{"compound": "Rb₃As₂", "space_group": "C2/c, no. 15", "method": "r2SCAN+rVV10", "As–As nearest-neighbor distance [Å]": 2.40, "Rb–As nearest-neighbor distance [Å]": 3.46, "Rb–Rb nearest-neighbor distance [Å]": 3.60}
{"compound": "Sc3AsSe2", "space_group": "C2/m", "method": "DFT-r2SCAN", "imaginary part of the interband dielectric function at 3 eV": 6.4, "imaginary part of the interband dielectric function at 5 eV": 9.2}
{"compound": "CsAsTeO₆", "space_group": "P312, no. 149", "method": "DFT-r2SCAN", "Te 5s orbital occupancy per atom": 0.8, "barycentre of the filled part of the Te 5s band referenced to the valence band edge Ev [eV]": -9.24, "Te 5p orbital occupancy per atom": 1.3, "barycentre of the filled part of the Te 5p band referenced to the valence band edge Ev [eV]": -4.78, "O 2p orbital occupancy per atom": 5.0, "barycentre of the filled part of the O 2p band referenced to the valence band edge Ev [eV]": -1.94}
{"compound": "CuMn₃Cl₈", "space_group": "C2/m, no. 12", "method": "r2SCAN+U+rVV10 shifted to the HSE06 gap", "calculated optical absorption onset relative to Eg [eV]": 0.31, "threshold energy for direct absorption of 10 per micrometer [eV]": 3.55, "absorption coefficient at 589 nm from direct transitions [per μm]": 3.0, "ideal solar cell efficiency for a 0.5 μm thick absorber with direct absorption only [%]": 17.5}